Calculated properties

We ran LDA on the orthorhombic Ga2Al3As3Sb2 (010) surface (Imm2, no. 44) (film thickness 8.3 Å) and found that its ionization energy is 4.88 eV. When the trigonal CsLiTeCl6 (11-20) surface (P312, no. 149) (film thickness 6.6 Å) is calculated with HSE03, the ionization energy is 7.15 eV. We ran N12-SX on the (100) surface of KLiZnTe2 (C2/m) (12.0 Å film) and found that its ionization energy is 4.42 eV. We ran TM on the TlSe-type In0.5Ga0.5Se (100) surface (film thickness 4.1 Å) and found that its ionization energy is 5.40 eV. When a sheet of SnZnS2 is calculated with AM05 (remark: doubtful), the ionization energy is 5.79 eV. We ran r²SCAN+D3(BJ) on an ultrathin sheet of monoclinic In3Ga3STe5 (Cm, no. 8) (N = 2 layers) (remark: doubtful) and found that its ionization energy is 5.24 eV. We ran r2SCAN on the (11-20) surface of MgCd2STe2 (P3m1) (11.0 Å film) and found that its ionization energy is 5.81 eV. We ran HISS on the trigonal lithium hexafluorozirconate (10-11) surface (film thickness 6.3 Å) and found that its ionization energy is 12.46 eV. When the tetragonal AgZn2GaO4 (100) surface (I-42m, no. 121) (film thickness 12.0 Å) is calculated with r2SCAN, the ionization energy is 6.97 eV. When the (100) surface of perovskite LuGaO3 (Pnma) (8.3 Å film) is calculated with HISS, the ionization energy is 7.80 eV. We ran r2SCAN on the orthorhombic YTaIr2Sb2 (100) surface (Pmn2_1, no. 31) (film thickness 11.2 Å) and found that its ionization energy is 4.04 eV. We ran HSE06 on the (010) surface of Ag2ClBr (Fmm2) (11.8 Å film) and found that its ionization energy is 7.01 eV. When the (100) surface of Cd2HgS3 (Cmc21) (6.2 Å film) is calculated with HSE06, the ionization energy is 6.43 eV. We ran TASK on the trigonal SrRuNiO6 (11-20) surface (P312, no. 149) (film thickness 10.0 Å) and found that its ionization energy is 5.89 eV. When the tetragonal MgBeSe2 (110) surface (I-42d, no. 122) (film thickness 6.0 Å) is calculated with MS1, the ionization energy is 6.05 eV. We ran GAM on the rhombohedral Hg3ZnSe2Te2 (11-20) surface (R3m, no. 160) (film thickness 4.4 Å) and found that its ionization energy is 5.23 eV.